* SiCl4 on unpassivated In0.5Ga0.5As(110), molecular adsorbate, areal density 0.69 nm⁻²: HSE06-D3//r2SCAN+rVV10 (remark: the same calculation in r2SCAN+rVV10 missed its lab check; the alloy is an ordered stand-in; at best metastable, as a reacted form is lower in r2SCAN+rVV10) adsorption energy (negative if bound) -0.69 eV
* substitutional Ta at a lattice site 4.6 Å below the stepped Ir(211) surface: BEEF-vdW on rescaled rev-vdW-DF2 geometries (remark: the same calculation in rev-vdW-DF2 missed its lab check on pure metals) E_sub (Ta replacing Ir, solid Ta and Ir as references) -1.98 eV
* HfO2 [Pca21], vacancy of O next to interstitial H, charge +1, at a 3-fold site of O, C1 symmetry, local vibrational mode: the highest of 3: HSE06 at r2SCAN's lattice (remark: the H fills the vacancy) harmonic frequency 1308 cm-1
* gas-phase dissociative ionization e⁻ + SiH2(NMe3) → SiH(NMe3) + H⁺ + 2 e⁻: CCSD(T)//ωB97X-D3(BJ) (remark: not checked against measurements) thermochemical threshold Eth(0 K) 16.93 eV